Calculated properties

compound & symmetry & system & functional & remark & electron effective mass [m_e] \\
\hline
Cu2BiYTe4 & P2/m & - & AM05 & doubtful & 0.51 \\
Cu$_4$Mg$_2$SiGeS$_6$Se$_2$ & Cm & external pressure of 10 GPa & r2SCAN meta-GGA & - & 0.37 \\
Li$_3$AsO$_4$ & P$\bar{4}$3n & (001) plane strained biaxially by +3% & r2SCAN meta-GGA & - & 0.58 \\
C$_{10}$H$_8$N$_6$ & P2$_1$ & - & r²SCAN+D3(BJ) & doubtful & 4.70 \\
sodium bismuth titanium oxide NaBiTi$_2$O$_6$ & R3 & (0001) plane strained biaxially by +2.4% & DFT-LDA & - & 0.85 \\
C4H5BrAtN3 & P-1 & - & rev-vdW-DF2 & doubtful & 5.52 \\
rubidium potassium copper carbide RbKCu$_2$C$_4$ & P$\bar{4}$m2 & - & rSCAN & - & 0.42 \\
C$_3$H$_5$NS$_2$ & P$\bar{1}$ & external pressure of 1.5 GPa & rVV10 & - & 2.56 \\